Computed values

PBE0-D3(BJ)//ωB97X-D3(BJ) predicts that the gas-phase dissociation CrO2(OEt)2 → CrO2(OEt) + OEt (remark: not checked against measurements; the double hybrid and the other functionals disagree; a structure keeps a stray imaginary mode) has a bond dissociation energy (BDE) at 0 K of 2.83 eV.

CCSD(T)//ωB97X-D3(BJ) predicts that the gas-phase dissociation Ru(OMe)3 → Ru(OMe)2 + OCH3 (remark: not checked against measurements; a large triples correction) has a bond dissociation energy (BDE) at 0 K of 2.90 eV.

CCSD(T)//ωB97X-D3(BJ) predicts that the reaction MoF5(SH)(g) → MoF4(SH)(g) + F(g) (remark: not checked against measurements; some of this molecule's thresholds have a large triples correction) has a bond dissociation energy (BDE) at 0 K of 3.05 eV.

CCSD(T)//ωB97X-D3(BJ) predicts that the gas-phase dissociation SiMe3(CH2tBu) → SiMe2(CH2tBu) + CH3 (remark: not checked against measurements) has a bond dissociation energy (BDE) at 0 K of 3.88 eV.

B2GP-PLYP-D3(BJ)//ωB97X-D3(BJ) gives the gas-phase dissociation Pt(OH)(acac) → Pt(acac) + OH (acac: acetylacetonato) (remark: not checked against measurements) a bond dissociation energy (BDE) at 0 K of 3.61 eV.

CCSD(T)//ωB97X-D3(BJ) gives the gas-phase dissociation SnH2(NMe2)2 → SnH2(NMe2) + NMe2 (remark: not checked against measurements) a bond dissociation energy (BDE) at 0 K of 2.59 eV.

ωB97M-V//ωB97X-D3(BJ) gives the gas-phase dissociation Te(tBu)Cl → Te(tBu) + Cl (remark: not checked against measurements) a bond dissociation energy (BDE) at 0 K of 2.72 eV.

CCSD(T)//ωB97X-D3(BJ) gives the gas-phase dissociation ZnH(OSiMe3) → ZnH + OSiMe3 (remark: not checked against measurements) a bond dissociation energy (BDE) at 0 K of 4.88 eV.

ωB97M-V//ωB97X-D3(BJ) gives the gas-phase dissociation Cu(nacnac)(N2) → Cu(nacnac) + N2 (nacnac: N,N'-dimethyl-2,4-pentanediiminato) (remark: not checked against measurements) a bond dissociation energy (BDE) at 0 K of 0.44 eV.

r2SCAN-D4//ωB97X-D3(BJ) gives the gas-phase dissociation MgCp(OSiMe3) → Mg(OSiMe3) + Cp (remark: not checked against measurements) a bond dissociation energy (BDE) at 0 K of 3.40 eV.

B2GP-PLYP-D3(BJ)//ωB97X-D3(BJ) predicts that the gas-phase dissociation TiCl3(dmp) → TiCl3 + dmp (dmp: 3-dimethylaminopropyl) (remark: not checked against measurements) has a bond dissociation energy (BDE) at 0 K of 3.01 eV.

ωB97M-V//ωB97X-D3(BJ) predicts that the gas-phase dissociation NbCl5(OMe2) → NbCl4(OMe2) + Cl (remark: not checked against measurements) has a bond dissociation energy (BDE) at 0 K of 2.69 eV.

CCSD(T)//ωB97X-D3(BJ) predicts that the gas-phase dissociation InH(NMe2)2 → InH(NMe2) + NMe2 (remark: not checked against measurements) has a bond dissociation energy (BDE) at 0 K of 2.59 eV.

PBE0-D3(BJ)//ωB97X-D3(BJ) gives the gas-phase dissociation SbH(tBu)2 → Sb(tBu)2 + H (remark: not checked against measurements) a bond dissociation energy (BDE) at 0 K of 2.74 eV.

ωB97M-V//ωB97X-D3(BJ) predicts that the gas-phase dissociation PdCp2 → PdCp + Cp (remark: not checked against measurements; a ground state's spin is unsure; a structure keeps a stray imaginary mode) has a bond dissociation energy (BDE) at 0 K of 2.31 eV.

B2GP-PLYP-D3(BJ)//ωB97X-D3(BJ) gives the gas-phase dissociation CoCp(PF3) → CoCp + PF3 (remark: not checked against measurements) a bond dissociation energy (BDE) at 0 K of 2.02 eV.

ωB97M-V//ωB97X-D3(BJ) gives the gas-phase dissociation Fe(iPr-amd)2 → Fe(iPr-amd) + iPr-amd (iPr-amd: N,N'-diisopropylacetamidinato) (remark: not checked against measurements; a ground state's spin is unsure) a bond dissociation energy (BDE) at 0 K of 4.45 eV.

B2GP-PLYP-D3(BJ)//ωB97X-D3(BJ) predicts that the gas-phase dissociation Pt(OH)(hfac) → Pt(hfac) + OH (hfac: hexafluoroacetylacetonato) (remark: not checked against measurements) has a bond dissociation energy (BDE) at 0 K of 3.45 eV.

CCSD(T)//ωB97X-D3(BJ) gives the gas-phase dissociation AsMe2(SiMe3) → AsMe2 + SiMe3 (remark: not checked against measurements) a bond dissociation energy (BDE) at 0 K of 2.85 eV.

PBE0-D3(BJ)//ωB97X-D3(BJ) gives the gas-phase dissociation Te(OH)(OtBu) → Te(OtBu) + OH (remark: not checked against measurements) a bond dissociation energy (BDE) at 0 K of 2.77 eV.

r2SCAN-D4//ωB97X-D3(BJ) gives the gas-phase dissociation SePhCl → SeCl + Ph (remark: not checked against measurements) a bond dissociation energy (BDE) at 0 K of 2.91 eV.

CCSD(T)//ωB97X-D3(BJ) predicts that the gas-phase dissociation Co(CO)2(NO)(PH3) → Co(CO)2(NO) + PH3 (remark: not checked against measurements; some of this molecule's thresholds have a large triples correction) has a bond dissociation energy (BDE) at 0 K of 1.55 eV.

ωB97M-V//ωB97X-D3(BJ) predicts that the gas-phase dissociation MnCp(C2Me2)(CO) → MnCp(C2Me2) + CO (C2Me2: 2-butyne) (remark: not checked against measurements; a ground state's spin is unsure) has a bond dissociation energy (BDE) at 0 K of 0.25 eV.

ωB97M-V//ωB97X-D3(BJ) predicts that the gas-phase dissociation LaCl2(OSiMe3) → LaCl(OSiMe3) + Cl (remark: not checked against measurements) has a bond dissociation energy (BDE) at 0 K of 5.37 eV.